Calculated properties

rhodium adatom on rhodium(100) / optB88-vdW//rev-vdW-DF2 (remark: the same calculation in rev-vdW-DF2 missed its lab check) / ΔE_form vs. Rh(s) 0.76 eV
a single Au adatom at a close-packed step of Pt(100) / r2SCAN+rVV10 (remark: the program warned about an electronic state) / closest Pt contact distance at the base of the step 2.71 Å / Bader net atomic charge at the bottom of the step 0.00 e / absolute value of the Hirshfeld magnetic moment at the step's foot 0.00 μB